Simulation summary

B4NP2As (space group Cm, no. 8); PET-MAD-S 1.6 (machine-learned potential); heat of formation: -0.22 eV atom⁻¹
Au5In8Sb2 (space group Cm, no. 8), point defect v_In^0 (site 4 of 8), 45-site supercell, all Δμ = 0 relative to the elemental phases; PBEsol; defect formation energy: 0.23 eV
Ti3AlC (space group R-3m, no. 166), point defect Bi_Ti, 1 out of 21; r2SCAN; lattice parameter a: 5.959 angstrom; lattice parameter c: 7.278 angstrom; ⟨d⟩ from the doped site to its 2 NNs: 2.366 angstrom; per-atom volume change ΔV/V0: 2.644 %
BaMg4Ge3 (space group P4/mmm, no. 123), point defect v_Mg^0, 32-site supercell, all Δμ = 0 relative to the elemental phases; HSE06 (remark: doubtful: it includes the strain energy of another functional's geometry); defect formation energy: 1.58 eV
MgCu2SiS4 (space group Pmn21), Ni substituting for Si, 1 in 4; PBEsol; cell spin magnetic moment: 2 μ_B; maximum atom-resolved spin moment: 0.939 μ_B
ZrNbMn2 (space group P4/mmm, no. 123); MACE-MPA-0 (machine-learned potential); wavenumber of the lowest-lying optical phonon at the Brillouin zone centre (negative if imaginary): 95.72 cm⁻¹
Ta4Al2CN (space group P-3m1, no. 164); vdW-DF3-opt1; density of states within about 0.4 eV of the Fermi energy: 0.310 states/eV per atom
MnCo3Al4 (110) surface (space group P4/mmm, no. 123), d_slab = 6.0 Å; PBEsol; average nearest-neighbor distance ⟨dNN⟩: 2.412 angstrom; film thickness (nucleus to nucleus): 4.207 angstrom; separation of the closest pair of atoms: 2.351 angstrom
MgYPd2 (110) surface (space group P4/mmm, no. 123), d_slab = 9.5 Å; LDA; work function: 3.80 eV
KLiCu2Br4 (001) surface (space group I222, no. 23), d_slab = 8.3 Å; HSE12s (remark: doubtful: it includes the strain energy of another functional's geometry); surface energy per unit area: 0.06 J/m2
Au (space group Fm-3m, no. 225), point defect Sc_Au, 1 out of 27; r2SCAN; substitution energy E_sub: -2.36 eV
Ti2WCu (space group P4/mmm, no. 123), point defect v_W^0, supercell of 32 atoms; BEEF-vdW; density of states within about 0.4 eV of the Fermi energy: 1.071 states/eV per atom